Computed values

[r²SCAN] MgAu6Zn5 in #71: volume = 15.9 Å³/atom
[r2SCAN+rVV10] C13H14BrNO in #4: volume = 9.7 Å³/atom
[r²SCAN] Hf2Se3 in Cc: volume = 22.6 Å³/atom
[r2SCAN+rVV10] SrMgIn2I6 in R3: volume = 41.4 Å³/atom